{"compound": "non-crystalline Hf₀.₅Y₀.₃₉Si₀.₁₁O₁.₄₇₅N₀.₂₂", "method": "r2SCAN+rVV10", "remark": "a learned potential made the glass", "mean Born charge of Hf [e]": 4.71, "mean Born charge of N [e]": -2.90, "mean Born charge of O [e]": -2.42, "mean Born charge of Si [e]": 3.34, "mean Born charge of Y [e]": 3.84}
{"compound": "non-crystalline 46Al₂O₃–30.7MgO–23.4ZrO₂ (mol%)", "method": "r2SCAN+rVV10", "remark": "a learned potential made the glass", "mean Born charge of Al [e]": 2.82, "mean Born charge of Mg [e]": 2.07, "mean Born charge of O [e]": -1.99, "mean Born charge of Zr [e]": 4.56}
{"compound": "non-crystalline 82SiO₂–6La₂O₃–8.7MgO–3.3K₂O (mol%)", "method": "r2SCAN+rVV10", "remark": "a learned potential made the glass", "mean Born charge of K [e]": 1.21, "mean Born charge of La [e]": 3.78, "mean Born charge of Mg [e]": 2.01, "mean Born charge of O [e]": -1.72, "mean Born charge of Si [e]": 3.21}
{"compound": "amorphous Ge25Sb17Se44Te14", "method": "r2SCAN+rVV10", "remark": "a learned potential made the glass", "mean Born charge of Ge [e]": 2.29, "mean Born charge of Sb [e]": 2.65, "mean Born charge of Se [e]": -1.87, "mean Born charge of Te [e]": -1.46}
{"compound": "non-crystalline Hf₀.₅₁Y₀.₂₈Al₀.₂₁O₀.₇₅₃N₀.₆₆₈", "method": "r2SCAN+rVV10", "remark": "a learned potential made the glass", "mean Born charge of Al [e]": 2.74, "mean Born charge of Hf [e]": 4.57, "mean Born charge of N [e]": -3.08, "mean Born charge of O [e]": -2.54, "mean Born charge of Y [e]": 3.81}
{"compound": "amorphous Al70P30 oxide", "method": "r2SCAN+rVV10", "remark": "a learned potential made the glass", "mean Born charge of Al [e]": 2.82, "mean Born charge of O [e]": -1.68, "mean Born charge of P [e]": 3.50}
{"compound": "non-crystalline B₆₄N₂₉H₇ (3.092 g/cm3)", "method": "r2SCAN+rVV10", "remark": "a learned potential made the glass; the glass is under strong stress", "mean Born charge of B [e]": 0.99, "mean Born charge of H [e]": 0.21, "mean Born charge of N [e]": -2.25}
{"compound": "non-crystalline 31.8Bi₂O₃–23.3La₂O₃–29.5WO₃–15.5TeO₂ (mol%)", "method": "r2SCAN+rVV10", "remark": "a learned potential made the glass", "mean Born charge of Bi [e]": 3.80, "mean Born charge of La [e]": 4.30, "mean Born charge of O [e]": -2.26, "mean Born charge of Te [e]": 3.54, "mean Born charge of W [e]": 5.08}